Calculated properties

According to HSE06 hybrid DFT, MoAu8 in I4/mmm has a V/N of 17.7 Å3/atom.
At the MACE-MPA-0 (machine-learned potential) level, Rb2CaCl2I2 in I4/mmm shows a formation energy per atom of -2.02 eV/atom.
According to DFT (PBEsol), Ir2TiAl4 in R-3m (remark: without LO-TO splitting) has a top zone-centre optical mode of 391 1/cm.
At the OFR2 level, SrCa3Zn2 in P4mm shows a density of states N(E) averaged over approximately EF ± 0.2 eV of 0.810 states/eV per atom.
According to r²SCAN+rVV10, Sc3NbO in Pm-3m has a theoretical VBM–CBM gap of 0.00 eV.
According to r2SCAN meta-GGA, La2PdSi3 in Pmm2 (+3% biaxial strain in the (001) plane, other dimensions held) has a mean nearest-neighbor separation of 2.701 Å, a shortest Pd nearest-neighbour distance of 2.413 Å and a maximum distance from Pd to its first-shell neighbors of 2.456 Å.
According to PBEsol+SOC, Mn2FeCoAl8 in I4/mmm has a density of states N(E) averaged over approximately EF ± 0.4 eV of 0.547 states/eV per atom, a largest on-site spin moment of 0.991 Bohr magnetons, a magnitude of the largest atomic orbital magnetic moment of 0.021 Bohr magnetons and a MnFeAl4–MnCoAl4 mixing energy (P4/mmm endmembers as reference) of 5.690 meV per atom.
At the r2SCAN meta-GGA level, Sc3AuIn2Al3 in P-62m shows a phonon-limited basal-plane resistivity at 300 K of 40.63 μΩ-cm, a ρph(300 K) along c of 49.74 μΩ-cm, an electron-phonon coupling strength λ of 0.328 and an electron mean free path at 300 K of 5.878 nm.